DFT results

At the HSE06 (partly with r2SCAN force constants) + T-matrix and Boltzmann transport level, a Cr dopant on a Si site in zinc-blende silicon carbide (charge +2, defect conc. 1E20 cm-3, w/o free-carrier scattering) (remark: the same calculation in r2SCAN missed its lab check on dopants that give free carriers; the defect's scattering is probably a little low; from a small supercell, whose images affect the defect strongly) shows a mean inverse phonon lifetime at 2 THz from defect-induced force-constant changes alone of 0.13 ns⁻¹, a mean inverse phonon lifetime at 3 THz from defect-induced force-constant changes alone of 0.65 ns⁻¹, a mean inverse phonon lifetime at 4 THz from defect-induced force-constant changes alone of 2.0 ns⁻¹, a mean inverse phonon lifetime at 6 THz from defect-induced force-constant changes alone of 8.8 ns⁻¹, a mean inverse phonon lifetime at 8 THz from defect-induced force-constant changes alone of 24 ns⁻¹ and a mean inverse phonon lifetime at 12 THz from defect-induced force-constant changes alone of 61 ns⁻¹.
According to PBEsol (partly with r2SCAN force constants) + T-matrix and Boltzmann transport, a Hf dopant on a Ga site in beta-gallia (Ga_oct site, charge state +1, n_def = 1 × 10²⁰ cm⁻³, scattering by free carriers not included) (remark: the same calculation in r2SCAN missed its lab check on dopants that give free carriers; the defect's scattering is probably a little low; the longest shear waves are probably too slow) has a mean inverse phonon lifetime at 1 THz from defect-induced force-constant changes alone of 0.11 ns⁻¹.